DFT results

tin germanide Sn5Ge7 (space group C2, monoclinic), point defect Ge_Sn^0 (site 2 of 3), 24-atom supercell, Sn-rich conditions by r²SCAN (remark: doubtful: the reference from which the result counts may be unsound) -> formation energy -0.22 eV
kyanite (Al2SiO5), point defect V_Si^0 (site 1 of 2), 32-atom cell, chemical potentials of the pure elements by r2SCAN+D4 (remark: doubtful: it includes the strain energy of another functional's geometry) -> formation energy 15.11 eV
SnGe4SeTe4 (space group Cm, monoclinic), point defect V_Te^0 (site 2 of 4), 30-atom cell, chemical potentials of the pure elements by r2SCAN+rVV10 (remark: doubtful: it includes the strain energy of another functional's geometry) -> formation energy 3.02 eV
TiTaC2 (space group Pmm2), neutral Ta vacancy, 32-atom cell, from the pure elements by GGA-PBE -> formation energy 3.76 eV
ditungsten boride (space group I4/mcm, tetragonal), point defect H_i^0, 24-atom supercell, B-rich conditions by GGA-PBE (remark: doubtful: it includes the strain energy of another functional's geometry) -> formation energy 0.86 eV
β-Ga2Se3 (space group Cc), neutral Se vacancy (site 3 of 3), 30-atom cell, Se-rich by SevenNet-l3i5 (machine-learned potential) -> formation energy 2.41 eV
zinc silicon nitride (space group P3m1, trigonal), point defect V_Zn^0, 36-atom cell, chemical potentials of the pure elements by SevenNet-l3i5+D3(BJ) (machine-learned potential) -> formation energy 3.57 eV
HfZrTi2Si8 (space group C222), neutral Ti vacancy, 36-atom cell, from the pure elements by PET-OMat-S (machine-learned potential) -> formation energy 3.91 eV
cadmium scandium indium oxide CdScInO4 (space group R3m, rhombohedral), point defect V_Cd^0, 28-atom cell, chemical potentials of the pure elements by MACE-MPA-0 (machine-learned potential) -> formation energy 3.99 eV
magnesium zinc oxide Mg3ZnO4 (space group P-42m, tetragonal), point defect V_Mg^0 (site 2 of 2), referenced to the elemental phases, 32 atoms per supercell, biaxial ε_∥ = -1% in (001) by PET-OMat-S+D3(BJ) (machine-learned potential) -> formation energy 8.63 eV
titanium vanadium oxide TiVO4 (space group Cmmm, orthorhombic), point defect v_Ti^0, 24-atom cell, chemical potentials of the pure elements by GGA-PBE -> formation energy 7.71 eV
Pt2SSe2Te (space group P3m1), neutral S-on-Se antisite (site 2 of 2), 24-atom cell, from the pure elements by r²SCAN (remark: doubtful: it includes the strain energy of another functional's geometry) -> formation energy -0.01 eV